First-principles data

## Ag$_{2}$InF$_{5}$ (Cmcm)
M06 results
computed energy gap: 3.3 eV

## Sc$_{2}$TiO (P6$_{3}$/mmc)
MACE-MPA-0 (machine-learned potential) results
mean atomic volume: 16 Å³ per atom

## Rb$_{2}$MgCdF$_{6}$ (Fm$\bar{3}$m), +2% biaxial strain parallel to (001), zero out-of-plane strain
r²SCANh results
computed E$_{g}$^dir: 6.738 eV

## Fe$_{4}$CoGa$_{2}$ (R$\bar{3}$m)
r²SCAN-L results
magnetization M: 1.3 μ_B/atom

## CrPt$_{4}$RhP (P4/mmm)
BEEF-vdW results
magnetization M: 0.4 μ_B/atom

## HfTa$_{2}$VO$_{8}$ (C222)
SCAN results
magnetization M: 0.2 μ_B/atom

## VSn2S4Se2 (Cm), spins alternating (001) planes
r²SCAN+D3(BJ) results
magnetization M: 0.0 μ_B/atom

## PrPtPdAl (P6$_{3}$mc)
PBEsol results
mean atomic volume: 19 Å³ per atom

## Zr$_{2}$TiPd$_{2}$Ni$_{2}$As$_{4}$ (Pm)
PET-OMat-S+D3(BJ) (machine-learned potential) results
mean atomic volume: 16 Å³ per atom

## BaSnZrTiO$_{6}$ (P4mm), under biaxial strain of -2.25% in the (001) plane
r²SCAN results
mean atomic volume: 14 Å³ per atom

## BaNiS$_{2}$O$_{8}$ (R$\bar{3}$), using the BaNiSe$_{2}$O$_{8}$ cell parameters
r²SCAN results
maximum local spin moment: 1.752 μ_B
median photon energy hν for optical transitions: 12.13 eV

## RbBaAs (P$\bar{6}$2m)
PBEsol results
G$_{Hill}$: 7.81 GPa
VRH-averaged elastic modulus E: 21.21 GPa
stiffness matrix element C11: 34.90 GPa
stiffness matrix element C12: 26.17 GPa
stiffness matrix element C13: 14.13 GPa

## Nb$_{2}$WAl (P4/mmm)
PBEsol results
mean atomic volume: 17 Å³ per atom

## LaIn2BiSe4 (P2/m)
MACE-MPA-0 (machine-learned potential) results
K$_{0}$: 33 GPa

## Ba$_{2}$ZnHgO$_{4}$ (P2/m)
PBEsol results
computed energy gap: 2.4 eV

## CuPbS$_{3}$ (P2$_{1}$/m)
LDA results
remark: doubtful: the cell's symmetry or starting geometry may have kept it from a lower structure
near-Fermi-level density of states (DOS, window half-width ≈ 0.2 eV): 0.525 states/eV per atom